Calculated properties

| Crystal | Case | Functional | Remark | Result |
|---|---|---|---|---|
| low-density a-InGaZnO4 (ρ = 4.75 g/cm³) | O atom (bonded to 2 Ga and 1 Zn; 3.37 Å from the defect) at an O vacancy holding one H (charge -1; as H on metal; the missing O was bonded to 3 In; nearest metals In at 2.0 Å, In at 2.2 Å, In at 2.3 Å, Ga at 3.2 Å and Zn at 3.6 Å) | LAK on r2SCAN geometries | such values missed their lab check; a learned potential made the glass; it may ionize in a larger cell; metals trap two of the electrons, and in HSE06 such forms are almost never as stable as charge +1 | quadrupole coupling C_Q of ¹⁷O 5.31 MHz |
| amorphous Ga-Zn-O with Ga:Zn = 1:1 | O atom (bonded to 1 Ga and 3 Zn; 3.51 Å from the defect) at interstitial H (charge +1; as a hydroxyl; nearest metals Ga at 2.3 Å, Zn at 2.3 Å, Ga at 2.4 Å, Ga at 2.6 Å and Zn at 2.8 Å) | HSE06 on r2SCAN geometries | such values missed their lab check; a learned potential made the glass | quadrupole coupling C_Q of ¹⁷O 3.06 MHz |
| amorphous mixed oxide of indium, gallium and zinc in the atomic proportions 3:1:2 | O atom (bonded to 2 In, 1 Ga and 1 Zn; 3.50 Å from the defect) at interstitial H (charge -1; as a hydroxyl; nearest metals Zn at 2.3 Å, Ga at 2.4 Å, Zn at 2.7 Å, In at 2.8 Å and Ga at 2.8 Å) | LAK on r2SCAN geometries | such values missed their lab check; a learned potential made the glass; it may ionize in a larger cell; metals trap two of the electrons, and in HSE06 such forms are almost never as stable as charge +1; includes a lasting rearrangement of the glass | quadrupole coupling C_Q of ¹⁷O -1.84 MHz |
| amorphous Ga-Zn-O with Ga:Zn = 5:1 | O atom (bonded to 2 Ga and 1 Zn; 3.17 Å from the defect) at an O vacancy holding two H (charge +2; as one H on metal and a hydroxyl; the missing O was bonded to 2 Ga and 2 Zn; nearest metals Ga at 1.8 Å, Zn at 2.2 Å, Ga at 2.3 Å, Zn at 2.5 Å and Ga at 3.2 Å) | LAK on r2SCAN geometries | such values missed their lab check; a learned potential made the glass | quadrupole coupling C_Q of ¹⁷O 5.42 MHz |
| amorphous mixed oxide of indium, gallium and zinc in the atomic proportions 4:2:3 | O atom (bonded to 2 In and 2 Zn at 1.94 to 2.23 Å), quenched, defect-free, sample ID 5 | HSE06 on r2SCAN geometries | such values missed their lab check; a learned potential made the glass | quadrupole coupling C_Q of ¹⁷O -1.53 MHz |
| amorphous mixed oxide of indium, gallium and zinc in the atomic proportions 5:1:6 | O atom (bonded to 2 In and 2 Zn; 3.47 Å from the defect) at an O vacancy holding two H (charge +2; as one H on metal and a hydroxyl; the missing O was bonded to 1 In, 1 Ga and 1 Zn; nearest metals Zn at 1.7 Å, Ga at 2.0 Å, In at 2.8 Å, Zn at 3.3 Å and Zn at 3.3 Å) | HSE06 on r2SCAN geometries | such values missed their lab check; a learned potential made the glass | quadrupole coupling C_Q of ¹⁷O 2.86 MHz |
| amorphous In-Zn-O with In:Zn = 2:1 | O atom (bonded to 4 In at 2.09 to 2.17 Å), quenched, defect-free, sample ID 2 | DFT-r2SCAN | such values missed their lab check; a learned potential made the glass | quadrupole coupling C_Q of ¹⁷O 0.76 MHz; field-gradient asymmetry η 0.31 |